Simulation summary

an O vacancy holding one H in amorphous In-Ge oxide (In:Ge = 5:1), charge +1, with H bonded to In at 1.82 Å, and 2.74 Å from the nearest O
functional: r²SCAN
remark: a learned potential made the glass; this method's wavenumbers just missed their lab check
highest harmonic wavenumber of H: 1403 cm-1
Bader charge of H: -0.44 e

H_i in a-In-Sn-Zn-O (In:Sn:Zn = 1:1:1), q = -1, H–Zn = 1.63 and 1.64 Å, nearest O at 2.60 Å from H
functional: r²SCAN
remark: a learned potential made the glass; this method's wavenumbers just missed their lab check
highest harmonic wavenumber of H: 1811 cm-1
Bader charge of H: -0.43 e